r²SCAN+rVV10 run on fluorinated anatase TiO2(101) at 10.3 F/nm², reaction Ti(NH3)* + 4 F* → Ti vacancy + TiF4(NH3)(g) at a top Ti atom (originally bonded to 4 O and 2 F), 1.16 nm² cell (remark: not checked against measurements) finished: etch product desorption energy = 3.47 eV
HSE06-D3(BJ)//r²SCAN+rVV10 run on NiCl2 (10-14) with one NiCl2 unit added, reaction NiH* + Cl* → NiHCl(g) at the added Ni atom (originally bonded to 4 Cl), 1.44 nm² cell (remark: not checked against measurements; another spin state is close in energy; its electronic state is in doubt) finished: etch product desorption energy = 1.44 eV
rev-vdW-DF2//r²SCAN+rVV10 run on fluorinated (-111) facet of m-HfO2 carrying 18.3 F per square nanometre, reaction Hf(HCOO)3* + F* → Hf vacancy + HfF(HCOO)3(g) at a top Hf atom (originally bonded to 6 F; already out on the surface, 6.3 Å from its lattice site), in a rebuilt form of the surface, 1.31 nm² cell (remark: not checked against measurements; includes a rearrangement of the surface; the surface has many rebuilt forms, and lower ones may exist; the surface is metastable, as it has a lower form) finished: etch product desorption energy = 2.86 eV
ωB97M-V//r²SCAN+rVV10 run on β-PbF2 (111) facet, reaction PbH* + F* → Pb vacancy + PbHF(g) at a top Pb atom (originally bonded to 7 F), 1.35 nm² cell (remark: not checked against measurements; may include a rearrangement of the surface; the vacancy's form may be peculiar to r2SCAN+rVV10) finished: etch product desorption energy = 2.33 eV
rev-vdW-DF2//r²SCAN+rVV10 run on InF3 surface with (01-12) orientation, reaction In(OH)* + 2 F* → In vacancy + InF2(OH)(g) at a top In atom (originally bonded to 6 F), 1.17 nm² cell (remark: not checked against measurements) finished: etch product desorption energy = 4.43 eV
ωB97M-V//r²SCAN+rVV10 run on β-phase ZrF4(100) with a single added ZrF4 unit, reaction Zr(dmae)3* + F* → ZrF(dmae)3(g) (dmae = 2-dimethylaminoethoxide) at the added Zr atom (originally bonded to 6 F), 1.54 nm² cell (remark: not checked against measurements) finished: etch product desorption energy = 4.12 eV
HSE06-D3(BJ)//r²SCAN+rVV10 run on AgCl surface with (100) orientation, reaction Ag(DME)* + Cl* → Ag vacancy + AgCl(DME)(g) (DME = 1,2-dimethoxyethane) at a top Ag atom (originally bonded to 4 Cl), 1.81 nm² cell (remark: not checked against measurements; the whole slab distorted, so it may not be the real surface) finished: etch product desorption energy = 2.63 eV
HSE06-D3(BJ)//r²SCAN+rVV10 run on clean NiO(100) surface, reaction NiCl2(NH3)2* + 2 H* (on O) → Ni vacancy holding 2 H + NiCl2(NH3)2(g) at a top Ni atom (originally bonded to 5 O), 1.38 nm² cell (remark: not checked against measurements; another spin state is close in energy) finished: etch product desorption energy = 2.65 eV